First-principles data

According to r²SCAN+rVV10, an unsupported 6-cation-layer Hf₀.₅Zr₀.₅O₂ (101) slab cleaved from the tetragonal P42/nmc phase (indexed on a 3.6 × 3.6 × 5.2 Å cell, Hf and Zr in alternate planes, with 2 H2O taken up on each face, doped with 2 N for O and 1 O vacancy per 45 Å² cell, dopants in the second cation layer at the face with the higher vacuum level before doping) (remark: not checked against measurements; includes a lasting rearrangement of the host) has an average change in bond vectors far from the dopants of 0.02 Å.